{"formula": "rhombohedral Ta3Mo4", "sg": "R3m", "xc": "EAM (force field)", "shear modulus (Hill average) [GPa]": 96.69, "Young's modulus (Hill average) [GPa]": 254.9, "energy relative to the I4/mmm structure [meV/atom]": -24.04, "Poisson's ratio (Hill average)": 0.318, "longitudinal speed of sound in a polycrystal [km/s]": 5.216, "transverse speed of sound in a polycrystal [km/s]": 2.695}
{"formula": "orthorhombic IrCu4", "sg": "Immm", "xc": "SevenNet-l3i5 (machine-learned potential)", "shear modulus (Hill average) [GPa]": 45.84, "Young's modulus (Hill average) [GPa]": 127.6, "Poisson's ratio (Hill average)": 0.392, "longitudinal speed of sound in a polycrystal [km/s]": 4.673, "transverse speed of sound in a polycrystal [km/s]": 1.971, "elastic Debye temperature [K]": 285.4}
{"formula": "ZrV3Co4Ge4", "sg": "Pm", "xc": "MACE-MPA-0 (machine-learned potential)", "shear modulus (Hill average) [GPa]": 62.13, "Young's modulus (Hill average) [GPa]": 166.9, "Poisson's ratio (Hill average)": 0.343, "longitudinal speed of sound in a polycrystal [km/s]": 5.774, "transverse speed of sound in a polycrystal [km/s]": 2.822, "elastic Debye temperature [K]": 394.8}
{"formula": "monoclinic BeSnPBi", "sg": "Cc", "xc": "PET-OMAD-S (machine-learned potential)", "shear modulus (Hill average) [GPa]": 28.79, "Young's modulus (Hill average) [GPa]": 73.95, "Poisson's ratio (Hill average)": 0.284, "longitudinal speed of sound in a polycrystal [km/s]": 3.882, "transverse speed of sound in a polycrystal [km/s]": 2.131, "elastic Debye temperature [K]": 244.9}
{"formula": "hexagonal TiCuPd", "sg": "P6/mmm", "xc": "PET-OMAD-S (machine-learned potential)", "shear modulus (Hill average) [GPa]": 32.39, "Young's modulus (Hill average) [GPa]": 90.84, "elastic constant C11 [GPa]": 243.2, "elastic constant C12 [GPa]": 173.0, "elastic constant C13 [GPa]": 73.10, "elastic constant C33 [GPa]": 276.9}
{"formula": "cubic Sn4GaS8", "sg": "F-43m", "xc": "PET-OMat-S (machine-learned potential)", "shear modulus (Hill average) [GPa]": 13.49, "Young's modulus (Hill average) [GPa]": 36.44, "elastic constant C11 [GPa]": 54.25, "elastic constant C12 [GPa]": 33.94, "elastic constant C44 [GPa]": 16.31, "Poisson's ratio (Hill average)": 0.351}
{"formula": "rhombohedral In2S2Se", "sg": "R-3m", "case": "on the lattice of Sb2S2Se", "xc": "r2SCAN+D3(BJ)", "shear modulus (Hill average) [GPa]": 14.74, "Young's modulus (Hill average) [GPa]": 35.71, "elastic constant C11 [GPa]": 98.42, "elastic constant C12 [GPa]": 32.79, "elastic constant C13 [GPa]": 3.07}
{"formula": "monoclinic CAsF5N2OSe2", "sg": "P2_1/c", "xc": "rVV10", "shear modulus (Hill average) [GPa]": 7.00, "Young's modulus (Hill average) [GPa]": 18.64, "Poisson's ratio (Hill average)": 0.331}
{"formula": "tetragonal SrMnP", "sg": "P4/nmm", "case": "at 4.5 GPa", "xc": "r²SCAN", "remark": "doubtful", "shear modulus (Hill average) [GPa]": 38.15, "Young's modulus (Hill average) [GPa]": 94.90, "elastic constant C11 [GPa]": 156.2, "elastic constant C12 [GPa]": 64.77, "elastic constant C13 [GPa]": 39.96, "elastic constant C33 [GPa]": 52.64}
{"formula": "tetragonal TaRh", "sg": "P4/mmm", "xc": "PET-OMat-S (machine-learned potential)", "shear modulus (Hill average) [GPa]": 67.17, "Young's modulus (Hill average) [GPa]": 183.3, "elastic constant C11 [GPa]": 341.0, "elastic constant C12 [GPa]": 141.7, "elastic constant C13 [GPa]": 185.3, "elastic constant C33 [GPa]": 332.4}
{"formula": "tetragonal Sr4Cr2C", "sg": "I4_1/amd", "xc": "SevenNet-l3i5 (machine-learned potential)", "remark": "not the ground state", "shear modulus (Hill average) [GPa]": 15.40, "Young's modulus (Hill average) [GPa]": 37.46, "elastic constant C11 [GPa]": 50.01, "elastic constant C12 [GPa]": 13.33, "elastic constant C13 [GPa]": 15.66, "elastic constant C33 [GPa]": 22.55}
{"formula": "cubic V3W5", "sg": "Im-3m", "xc": "MACE-MPA-0 (machine-learned potential)", "shear modulus (Hill average) [GPa]": 97.19, "Young's modulus (Hill average) [GPa]": 264.3, "elastic constant C11 [GPa]": 493.8, "elastic constant C12 [GPa]": 223.6, "elastic constant C44 [GPa]": 77.78, "Poisson's ratio (Hill average)": 0.360}
{"formula": "tetragonal NiCo4", "sg": "I4/mmm", "xc": "PET-OMat-S (machine-learned potential)", "shear modulus (Hill average) [GPa]": 96.38, "Young's modulus (Hill average) [GPa]": 243.1, "elastic constant C11 [GPa]": 335.8, "elastic constant C12 [GPa]": 46.60, "elastic constant C13 [GPa]": 130.3, "elastic constant C33 [GPa]": 240.9}
{"formula": "Pt3Ni3Cd2", "sg": "Pmmm", "xc": "MACE-MPA-0 (machine-learned potential)", "shear modulus (Hill average) [GPa]": 58.19, "Young's modulus (Hill average) [GPa]": 154.6, "Poisson's ratio (Hill average)": 0.328, "longitudinal speed of sound in a polycrystal [km/s]": 4.071, "transverse speed of sound in a polycrystal [km/s]": 2.059, "elastic Debye temperature [K]": 279.2}
{"formula": "rhombohedral Li3CrO3H3", "sg": "R3", "case": "on the lattice of Li3MoO3H3", "xc": "GGA-PBEsol", "shear modulus (Hill average) [GPa]": 17.68, "Young's modulus (Hill average) [GPa]": 42.71, "elastic constant C11 [GPa]": 92.91, "elastic constant C12 [GPa]": 25.91, "elastic constant C13 [GPa]": 1.89}
{"formula": "monoclinic BaCaCu8Sb4", "sg": "C2/m", "xc": "MACE-MPA-0 (machine-learned potential)", "shear modulus (Hill average) [GPa]": 17.15, "Young's modulus (Hill average) [GPa]": 46.15, "Poisson's ratio (Hill average)": 0.345, "longitudinal speed of sound in a polycrystal [km/s]": 3.276, "transverse speed of sound in a polycrystal [km/s]": 1.593, "elastic Debye temperature [K]": 194.5}